First-principles data

Task: estimate the r²SCAN result for rhombohedral HfHgS₂ (R3̄m, rhombohedral).
Answer: enthalpy of formation -1.33 eV/atom

Task: estimate the optB86b-vdW result for tetragonal AlCu₂Ni (P4/mmm, tetragonal).
Answer: enthalpy of formation -0.29 eV/atom

Q: What does revTPSS give for cubic AuCuSn (F4̄3m, cubic)?
A: The enthalpy of formation is 0.05 eV/atom.

Task: estimate the GAM result for tetragonal IrZr₂ (I4/mcm, tetragonal).
Answer: enthalpy of formation -0.44 eV/atom

Q: What does LDA give for tetragonal Al₂LiNaTe₄ (I4̄, tetragonal)?
A: The enthalpy of formation is -0.64 eV/atom.

Task: estimate the MACE-MPA-0 (machine-learned potential) result for trigonal GeSc₂ (P3̄m1, trigonal) (remark: doubtful: it includes the strain energy of another functional's geometry).
Answer: enthalpy of formation -0.26 eV/atom

Task: estimate the PBEsol+D3 result for monoclinic PbSiSnSr₂ (Pm, monoclinic).
Answer: enthalpy of formation -0.46 eV/atom

Q: What does GGA-PBEsol give for rhombohedral AlB₄P₅ (R3m, rhombohedral)?
A: The enthalpy of formation is -0.30 eV/atom.

Task: estimate the rev-vdW-DF2 result for Zr4AgAl3 (Pmmm).
Answer: enthalpy of formation -0.35 eV/atom

Task: estimate the GGA-PBEsol result for orthorhombic CuHfZn (Immm, orthorhombic).
Answer: enthalpy of formation -0.19 eV/atom

Task: estimate the HSE result for orthorhombic Bi₂Cd₃In₂Mg (Fmmm, orthorhombic).
Answer: enthalpy of formation 0.01 eV/atom

Task: estimate the HSE result for CoPb2 (I4/mcm).
Answer: enthalpy of formation 0.52 eV/atom